Computed values

Q: What does r2SCAN give for La₂Ru₃Si (lanthanum ruthenium silicide) (space group R3̄m, #166)?
A: The unscreened Drude ħω_p is 3.44 eV, the lowest plasmon frequency is 12.24 eV, the −Re(ε)/Im(ε) at a wavelength of 633 nm is 0.25, the solar-weighted absorptance of an optically thick sample is 39 %, the visible light transmittance of a 10 nm film is 21 % and the hyperbolic window width is 0.00 eV.

Q: What does r2SCAN give for intermetallic Sr₂Cu₂In (space group C2/c, #15)?
A: The unscreened Drude ħω_p is 3.03 eV, the smallest principal Drude plasma energy ħω_p is 2.79 eV, the lowest plasmon frequency is 10.45 eV, the −Re(ε)/Im(ε) at a wavelength of 633 nm is 0.75, the solar-weighted absorptance of an optically thick sample is 35 % and the visible light transmittance of a 10 nm film is 38 %.